r²SCAN predicts that ZrWC2 [P63/mmc, #194] has a ΔE_f of -0.56 eV per atom.
r2SCAN+rVV10 gives Sr2PdBON [P4/nmm, #129] a ΔE_f of -1.67 eV per atom.
r²SCAN gives the Mo2ZnSi2 (221) surface [P4/mbm, #127] an E_vac − E_F of 4.73 eV.
r²SCAN gives Ti6Co8Be15 [Fm-3m] a maximum local magnetic moment of 0.45 μB, a magnetisation μ_0M of 0.19 T, a modulus of the electron spin polarization P(E_F) of 4 % and a ferromagnetic stabilization energy relative to the lowest competing magnetic order of 7 meV per magnetic atom.
r²SCAN gives Li4Bi3SbSe8 [P3m1] a r2SCAN-calculated ε_inf of 9.22.
HSE predicts that Mg2SnS4 [P4122] has a computed min. direct gap of 2.56 eV. Measurements on Mg2SnS4 (orthorhombic, Pnma) find a band gap of 2.05 eV (approximate).
r²SCAN predicts that MnSi (manganese silicide) [Pnma, #62] has a ΔE_f of -0.22 eV per atom. As measured, MnSi (P213) has a formation enthalpy of -58.8 kJ/mol (298 K).
HSE06, as a correction to r2SCAN+rVV10 gives the CsRbLiGaAs2 (001) surface [C2/m, #12] a HSE06 ionization potential of 1.65 eV and a HSE06 electron affinity of the most stable surface of -0.06 eV.
r²SCAN gives HgHf2Zr2N3 [P63/mmc] a bulk elastic modulus of 193 GPa.
r²SCAN predicts that NiTe2 (nickel ditelluride) [Pa-3, #205] has a ΔE_f of -0.16 eV per atom. Measurements on NiTe2 (P-3m1) find a formation enthalpy of -21 kcal/mol (298 K).
r2SCAN+rVV10 predicts that the Ac2MgHfTe6 (11-1) surface [P21/c, #14] has a γ_surf of 0.63 J/m^2.
r2SCAN+D4 gives Bi3SCl7 [P3m1] a bulk elastic modulus of 14 GPa.